Calculated properties

At the PBEsol ΔSCF on r2SCAN+rVV10 geometries level, a surface O atom (bonded to H and 2 Al, and to Hf of the adsorbate; donating 2 H bonds to O; level with the adsorbate-free surface's top heavy atom) beside the adsorbed product of the step O-Hf(NEtMe)3* + H2O → O-Hf(NEtMe)2(OH)* + HNEtMe (earlier: Hf(NEtMe)4 binds at O-H and loses NEtMe as HNEtMe) on α-Al2O3 (0001) (hydroxylated, bridging OH: 15.3 nm⁻²) (0.73 nm⁻² coverage) (remark: its lab check passed, but had no case like this; the product may have lower forms) shows an O 1s BE (vs. E_vac of the adsorbate-free surface, one-point calibration to experiment) of 535.64 eV and an O 1s relative binding energy (substrate line set to zero) of 1.30 eV.
At the HSE06 ΔSCF on r2SCAN+rVV10 geometries level, a surface O atom (bonded to In, and to Hf of the adsorbate; 0.2 Å above the adsorbate-free surface's top heavy atom) beside the adsorbed product of the step O-H* + O-HfCl3* → (O)2HfCl2* + HCl (earlier: HfCl4 binds at O-H and loses Cl as HCl) on amorphous InGaZnO4 surface at a coverage of 6.9 OH per nm² (0.86 nm⁻² coverage) (remark: its lab check passed, but had no case like this; one small patch, and a learned potential made the glass; the surface is metastable, as it has a lower form; the product may have lower forms) shows an O 1s BE (vs. E_vac of the adsorbate-free surface, one-point calibration to experiment) of 534.62 eV and an O 1s relative binding energy (substrate line set to zero) of 0.08 eV.
According to HSE06 ΔSCF on r2SCAN+rVV10 geometries, an O atom (in a molecule with no bond to the surface; bonded to H and C; donating an H bond to O) of intact adsorbed acetylacetone (enol) on trimethylsilylated α-cristobalite SiO2(101) (2.4 OSiMe3/nm², 2.4 OH/nm²) (0.61 nm⁻² coverage) (remark: its lab check passed, but had no case like this; one of several forms of this termination; at best metastable, as a reacted form is lower) has an O 1s BE (vs. E_vac of the adsorbate-free surface, one-point calibration to experiment) of 538.46 eV and an O 1s relative binding energy (substrate line set to zero) of 1.23 eV.
At the r2SCAN ΔSCF on r2SCAN+rVV10 geometries level, a surface O atom (bonded to 3 Zn, and to Mo of the adsorbate; 0.1 Å above the adsorbate-free surface's top heavy atom; O-Zn 2.00 to 2.10 Å, O-adsorbate Mo 2.10 Å) beside the adsorbed product of the step MoO2Cl2 → MoO2Cl* + Cl* on pristine wurtzite ZnO(10-10) (0.75 nm⁻² coverage) (remark: its lab check passed, but had no case like this; the product may have lower forms) shows an O 1s BE (vs. E_vac of the adsorbate-free surface, one-point calibration to experiment) of 535.82 eV, an O 1s relative binding energy (substrate line set to zero) of 0.35 eV, an O 1s CLS in the initial-state approximation, relative to the substrate peak of 0.48 eV and an O 1s core-level shift from the substrate line (final-state part only) of -0.13 eV.